Simulation summary

r2SCAN+rVV10 gives the reaction Si-O + HF → Si-F + H-O of one molecule with one Si-O bond in non-crystalline CaMgSi2O6 (at one 1.62 Å bond picked for a low transition state, with the attacked Si bonded to 4 O, and the leaving O to 1 Si and 2 Mg at angles of 110° and 120° to the bond, at the transition state) (remark: a learned potential made the glass; other bonds change too; the highest of 2 saddles; the attacked bond doesn't fully break) a Bader atomic charge Q of the attacked silicon centre of 3.23 e, a net Bader charge on the departing O of -1.62 e, a Bader charge on the F atom of the molecule of -0.82 e and an AIM charge on the hydrogen atom being transferred of 0.78 e.

r2SCAN+rVV10 gives a bilayer of MoSiGeN4 (N-Si-N-Mo-N-Ge-N from the bottom) on WSi2N4 in AbBcBbA CbBaBbC stacking (stacking listed bottom to top, anions in uppercase, layers strained to a common in-plane lattice constant) (remark: not checked against measurements) a valence band maximum at the Γ point with respect to the top-surface vacuum level of -5.710 eV, a projected weight of the highest-energy valence band state on layer 1 from the bottom of 97 %, a projected weight of the highest-energy valence band state on layer 2 from the bottom of 3 %, an E_C(K) − E_vac,top of -4.264 eV, a projected weight of the lowest-energy conduction band state on layer 1 from the bottom of 0.00 % and a projected weight of the lowest-energy conduction band state on layer 2 from the bottom of 100 %.

ωB97M-V//ωB97X-D3(BJ) predicts that the gas-phase reaction Sn(NH2)Cl3 + NH3 → Sn(NH2)2Cl2 + HCl (remark: this method missed its lab check on activation energies; the saddle lies below the separated products) has a ΔH‡(298 K) relative to separated reactants on the singlet surface of 40.8 kJ/mol.

LAK ΔSCF on r2SCAN geometries predicts that an O atom (neighbours Zn at 1.95 Å (which has 4 O), Ga at 2.02 Å (4 O), Zn at 2.05 Å (4 O), Zn at 2.12 Å (4 O); 3.97 Å from the defect) at an O vacancy (charge +2; the missing O was bonded to 3 Ga; nearest metals Ga at 2.5 Å, Ga at 3.3 Å, Zn at 3.3 Å, Zn at 3.4 Å and Ga at 3.5 Å) in amorphous ternary oxide containing gallium and zinc in a mole ratio of 2 to 1 (remark: not checked against measurements; a learned potential made the glass; includes a lasting rearrangement of the glass; without the cell's charged background, about 0.2 eV higher per unit of positive charge) has an O 1s BE shift vs. mean O BE of the defect-free film of 0.15 eV.